First-principles data

SevenNet-0 (machine-learned potential) predicts that SrS$_2$ in I4/mcm has a single-crystal elastic constant C44 of 14.56 GPa, a Poisson's ratio ν$_H$ in the Hill approximation of 0.341, a longitudinal wave speed c$_L$ in a polycrystal of 4.218 km/s, an aggregate shear-wave velocity V$_S$ of 2.071 km/s and a Debye temperature (elastic) of 238.8 K.

PET-MAD-S 1.6 (machine-learned potential) gives HfVCN in R3m a single-crystal elastic constant C44 of 183.6 GPa, a Poisson's ratio ν$_H$ in the Hill approximation of 0.237, a longitudinal wave speed c$_L$ in a polycrystal of 6.784 km/s, an aggregate shear-wave velocity V$_S$ of 3.983 km/s and a Debye temperature (elastic) of 602.0 K.

PET-OMat-S (machine-learned potential) gives AgNiSn$_2$ in P-3m1 a single-crystal elastic constant C44 of 32.82 GPa, a Poisson's ratio ν$_H$ in the Hill approximation of 0.331, a longitudinal wave speed c$_L$ in a polycrystal of 3.620 km/s, an aggregate shear-wave velocity V$_S$ of 1.819 km/s and a Debye temperature (elastic) of 222.1 K.

MACE-MPA-0 (machine-learned potential) gives ErNbC2 in R-3m a single-crystal elastic constant C44 of 138.3 GPa.

MACE-MPA-0+D3(BJ) (machine-learned potential) predicts that In4ClI3 in P3m1 has a single-crystal elastic constant C44 of 6.82 GPa and a Poisson's ratio ν$_H$ in the Hill approximation of 0.176.

SevenNet-l3i5 (machine-learned potential) gives ZrMoS$_8$ in P422 a single-crystal elastic constant C44 of 24.97 GPa, a Poisson's ratio ν$_H$ in the Hill approximation of 0.286, a longitudinal wave speed c$_L$ in a polycrystal of 4.788 km/s, an aggregate shear-wave velocity V$_S$ of 2.621 km/s and a Debye temperature (elastic) of 321.9 K.

PET-OMat-S (machine-learned potential) gives HfZrS$_4$ in I-4m2 a single-crystal elastic constant C44 of 23.22 GPa.

SevenNet-0 (machine-learned potential) gives LuMn$_2$AlAs in I4mm a single-crystal elastic constant C44 of 34.86 GPa and a Poisson's ratio ν$_H$ in the Hill approximation of 0.378.

PBEsol gives Ga$_2$InSbAs$_2$ in P3m1 a single-crystal elastic constant C44 of 25.66 GPa, a Poisson's ratio ν$_H$ in the Hill approximation of 0.271, an estimated Vickers hardness (empirical correlation) of 4.498 GPa, a longitudinal wave speed c$_L$ in a polycrystal of 4.155 km/s, an aggregate shear-wave velocity V$_S$ of 2.329 km/s and a Debye temperature (elastic) of 258.8 K.

PET-OMAD-S (machine-learned potential) gives Ga$_2$NP in P-4m2 a single-crystal elastic constant C44 of 78.57 GPa.

PET-OMat-S+D3(BJ) (machine-learned potential) predicts that SrReH$_9$ in P6$_3$/mmc has a single-crystal elastic constant C44 of 22.66 GPa.

MACE-MPA-0 (machine-learned potential) predicts that SnSiO$_4$ in P-3m1 has a single-crystal elastic constant C44 of 3.58 GPa and a Poisson's ratio ν$_H$ in the Hill approximation of 0.425.

r2SCAN+rVV10 gives rock-salt HfN in Fm-3m a single-crystal elastic constant C44 of 127.8 GPa, a Poisson's ratio ν$_H$ in the Hill approximation of 0.259, a longitudinal wave speed c$_L$ in a polycrystal of 6.123 km/s, an aggregate shear-wave velocity V$_S$ of 3.494 km/s and a Debye temperature (elastic) of 513.3 K. When it is measured, the C44 is 150 GPa (rock salt), the Poisson's ratio is 0.25 (cubic) and the Debye temperature is 421 K (calorimetric).

MACE-MPA-0 (machine-learned potential) predicts that Hf$_2$VRh in P4/mmm has a single-crystal elastic constant C44 of 54.44 GPa, a Poisson's ratio ν$_H$ in the Hill approximation of 0.313, a longitudinal wave speed c$_L$ in a polycrystal of 4.389 km/s, an aggregate shear-wave velocity V$_S$ of 2.290 km/s and a Debye temperature (elastic) of 292.7 K.

MACE-MPA-0 (machine-learned potential) gives ZrTaN2 in P-3m1 a single-crystal elastic constant C44 of 97.40 GPa, a Poisson's ratio ν$_H$ in the Hill approximation of 0.319, a longitudinal wave speed c$_L$ in a polycrystal of 6.529 km/s, an aggregate shear-wave velocity V$_S$ of 3.366 km/s and a Debye temperature (elastic) of 495.3 K.

MACE-MPA-0 (machine-learned potential) gives SmNiFeGa2 in I-4m2 (remark: not the ground state) a single-crystal elastic constant C44 of 20.55 GPa, a Poisson's ratio ν$_H$ in the Hill approximation of 0.354, a longitudinal wave speed c$_L$ in a polycrystal of 3.687 km/s, an aggregate shear-wave velocity V$_S$ of 1.752 km/s and a Debye temperature (elastic) of 226.6 K.

MACE-MPA-0 (machine-learned potential) predicts that HfZrCrN3 in P3m1 has a single-crystal elastic constant C44 of 112.7 GPa, a Poisson's ratio ν$_H$ in the Hill approximation of 0.291, a longitudinal wave speed c$_L$ in a polycrystal of 6.361 km/s, an aggregate shear-wave velocity V$_S$ of 3.452 km/s and a Debye temperature (elastic) of 520.5 K.

SevenNet-0 (machine-learned potential) gives Ga2AlAs2Sb in P3m1 a single-crystal elastic constant C44 of 19.42 GPa, a Poisson's ratio ν$_H$ in the Hill approximation of 0.316, an estimated Vickers hardness (empirical correlation) of 3.356 GPa, a longitudinal wave speed c$_L$ in a polycrystal of 4.168 km/s, an aggregate shear-wave velocity V$_S$ of 2.164 km/s and a Debye temperature (elastic) of 244.8 K.

Stillinger-Weber (force field) predicts that Hg6SSe5 in P3m1 has a single-crystal elastic constant C44 of 17.68 GPa, a Poisson's ratio ν$_H$ in the Hill approximation of 0.338, a longitudinal wave speed c$_L$ in a polycrystal of 3.134 km/s, an aggregate shear-wave velocity V$_S$ of 1.549 km/s and a Debye temperature (elastic) of 171.3 K.

PBE gives NbZn$_3$ in Pm-3m (with the lattice vectors of MnZn$_3$) a single-crystal elastic constant C44 of 122.2 GPa, a Poisson's ratio ν$_H$ in the Hill approximation of 0.283, a longitudinal wave speed c$_L$ in a polycrystal of 6.075 km/s, an aggregate shear-wave velocity V$_S$ of 3.345 km/s and a Debye temperature (elastic) of 461.5 K.

SevenNet-0 (machine-learned potential) predicts that Rb₂ThF₆ in P-62m, No. 189 (using the K₂ThF₆ cell parameters) has a single-crystal elastic constant C44 of 18.65 GPa, a Poisson's ratio ν$_H$ in the Hill approximation of 0.352, a longitudinal wave speed c$_L$ in a polycrystal of 3.955 km/s, an aggregate shear-wave velocity V$_S$ of 1.891 km/s and a Debye temperature (elastic) of 248.6 K.

PBEsol predicts that Nb has a single-crystal elastic constant C44 of 18.50 GPa. When it is measured, the C44 is 29 GPa (bcc).

GFN1-xTB (tight binding) gives Al$_7$PAs$_6$ in R3 a single-crystal elastic constant C44 of 25.70 GPa, a Poisson's ratio ν$_H$ in the Hill approximation of 0.312, an estimated Vickers hardness (empirical correlation) of 4.420 GPa, a longitudinal wave speed c$_L$ in a polycrystal of 5.398 km/s, an aggregate shear-wave velocity V$_S$ of 2.822 km/s and a Debye temperature (elastic) of 337.5 K.

PET-MAD-S 1.6 (machine-learned potential) predicts that MgCdZnS$_3$ in P3m1 has a single-crystal elastic constant C44 of 38.53 GPa, a Poisson's ratio ν$_H$ in the Hill approximation of 0.307, a longitudinal wave speed c$_L$ in a polycrystal of 5.462 km/s, an aggregate shear-wave velocity V$_S$ of 2.881 km/s and a Debye temperature (elastic) of 365.7 K.